DFT results

transition-state theory on ωB97M-V//r²SCAN+rVV10 predicts that the reaction BCl3(g) + H* → BCl2* + HCl(g) (exchange with a surface group; the two bonds swap partners) at a surface Si atom that is rebonded to a step on stepped H-covered Si(001)-(2×1) with SB steps of the rebonded type (4.73 nm² slab cell) (remark: not checked against measurements) has a log₁₀ of the first-order rate constant for reaction from the adsorbed state, in s⁻¹, at 800 °C of 4.6 and a log₁₀ of the first-order rate constant for reaction from the adsorbed state, in s⁻¹, at 1000 °C of 5.9.